Formula, System, Method, Remark, Result
bare molybdenum(110), "reaction SiMe3(NEt2) → C7H18NSi* + H* (by C-H scission; SiMe3(NEt2) = (diethylamino)trimethylsilane), supercell area 1.12 nm², p_gas = 10 Pa", transition-state theory on r2SCAN+rVV10, this method missed its lab check on sticking probabilities; assumes that the H is carried off, "base-10 logarithm of the per-site net rate in s⁻¹ at 150 °C, assuming no competing reactions 4.3; base-10 logarithm of the per-site net rate in s⁻¹ at 250 °C, assuming no competing reactions 4.3; base-10 logarithm of the per-site net rate in s⁻¹ at 350 °C, assuming no competing reactions 4.2; base-10 logarithm of the per-site net rate in s⁻¹ at 450 °C, assuming no competing reactions 3.8"
non-crystalline SiO2 with 4.1 surface OH groups per square nanometer, "reaction MoOF4 → MoOF3* + F* at a full inhibitor layer of acetic acid (bound by AcOH + OH* → C2H3O2* + H2O; 3.4 per nm²), supercell area 1.45 nm², p_gas = 10 Pa", transition-state theory on optB88-vdW//r2SCAN+rVV10, "not checked against measurements; one patch of a glass that a learned potential made; the product can fall back, so it assumes a further step that takes 1 s; the slab has a lower form; with estimated vibrations", "base-10 logarithm of the per-site net rate in s⁻¹ at 250 °C, assuming no competing reactions -17.5; base-10 logarithm of the per-site net rate in s⁻¹ at 400 °C, assuming no competing reactions -16.7; base-10 logarithm of the per-site net rate in s⁻¹ at 550 °C, assuming no competing reactions -16.2"